{"formula": "CuMoSe₂F", "sg": "#187", "xc": "DFT-r2SCAN", "average volume per atom [Å³ per atom]": 17.0}
{"formula": "CeThO₄", "sg": "#166", "xc": "DFT-HSE06", "computed minimum direct band gap [eV]": 2.99}
{"formula": "Li7Sr2CuN4", "sg": "Imm2", "xc": "DFT-r2SCAN", "heat of formation [eV per atom]": -0.51}
{"formula": "NdMgSnSb", "sg": "#129", "case": "(102) slab", "xc": "PET-MAD", "adsorption energy of intact NH₃ from a machine-learned potential, with geometries optimized by the same potential [eV]": -1.25}